We ran PBEsol on the band of the symmetric N-H stretch of weakly hydrogen-bonded NH2 bonded to Si (one mode per cell) at the reacting site before the step N-H* + SiHCl3 → N-SiHCl2* + HCl on β-Si$_3$N$_4$(0001) functionalized with NH$_2$ at 6.0/nm² and NH at 6.0/nm² (1.5 nm² cell) (remark: such values missed their lab check in r2SCAN+rVV10) and found that its harmonic vibrational frequency is 3367 cm⁻¹. We ran PBEsol on the band of the bend of OH bonded to In and Zn (the higher in wavenumber of 2 such; one mode per cell) at the reacting site after the step O-H* + O-SiH2(NEt2)* → (O)2SiH2* + HNEt2 (earlier: SiH2(NEt2)2 binds at O-H and loses NEt2 as HNEt2) on amorphous InGaZnO$_4$ with a surface OH density of 6.9 nm⁻² (1.2 nm² cell) (remark: such values missed their lab check in r2SCAN+rVV10; one small patch, and a learned potential made the glass; the product may have lower forms) and found that its harmonic vibrational frequency is 868 cm⁻¹. We ran HSE06 at r²SCAN's lattice on a Ga–B defect pair (Ga$_{\mathrm{i}}$–B$_{\mathrm{Ga}}$) in GaN (charge 0, Cs symmetry, local vibrational mode: the highest of 4, mainly a stretch of N-B) and found that its harmonic frequency is 1593 cm⁻¹. When the band of the O-H stretch of hydrogen-bonded OH bonded to two Al (one mode per cell) at the reacting site after the step O-SiMe3* + Al2Me6 → O-Al2Me5* + SiMe4 (earlier: SiMe3(NMe2) binds at O-H and loses NMe2 as HNMe2) on hydroxylated α-Al2O3(0001), with 15.3 bridging OH per nm² (1.4 nm² cell) is calculated with rev-vdW-DF2 (remark: such values missed their lab check in r2SCAN+rVV10; the product may have lower forms), the harmonic vibrational frequency is 3485 cm⁻¹. When the band of the umbrella of CH3 bonded to N (mixed with the antisymmetric deformation of CH3 bonded to N; 6 modes per cell) at the reacting site after the step Si-H* + Hf(NMe2)4 → Si-Hf(NMe2)3* + HNMe2 on H-terminated 4H-SiC(0001) (one H per surface Si atom) (1.0 nm² cell) is calculated with PBEsol (remark: the product may have lower forms), the intensity-weighted band centre (harmonic) is 1374 cm⁻¹. When the band of the symmetric C-H stretch of CH3 bonded to N (6 modes per cell) at the reacting site after the step Mg-O-H* + Hf(NMe2)4 → Mg-O-Hf(NMe2)3* + HNMe2 (earlier: MgCp2 binds at O-H and loses Cp as CpH, then H2O replaces the grafted group's Cp with OH, releasing CpH) on α-cristobalite SiO$_2$(101) slab bearing 4.9 single silanols (≡Si-OH) per square nanometer of surface (1.6 nm² cell) is calculated with rev-vdW-DF2 (remark: such values missed their lab check in r2SCAN+rVV10; the product may have lower forms), the intensity-weighted band centre (harmonic) is 2862 cm⁻¹. We ran r²SCAN+rVV10 on a gain peak (mostly the symmetric C-H stretch of CH3 bonded to N) in the infrared difference spectrum (after less before, reacting groups only, field normal to the surface, 20 cm-1 line width) of the step O-H* + Hf(NMe2)4 → O-Hf(NMe2)3* + HNMe2 on MgO(111) hydroxylated to 13.1 bridging OH per nm² (0.9 nm² cell) (remark: such values missed their lab check in r2SCAN+rVV10; the product may have lower forms) and found that its harmonic vibrational frequency is 2909 cm⁻¹. We ran r²SCAN+rVV10 on the band of the antisymmetric deformation of SnH3 bonded to Ge (2 modes per cell) at the reacting site after the step SnH4(g) → SnH3* + H* (at neighbouring atoms of two dimers in one row (bare Ge and bare Ge)) on pristine Si(001)(2×1) (2.4 nm² cell) (remark: the product may have lower forms) and found that its intensity-weighted band centre (harmonic) is 708 cm⁻¹ and its harmonic frequency with H replaced by D is 502 cm⁻¹.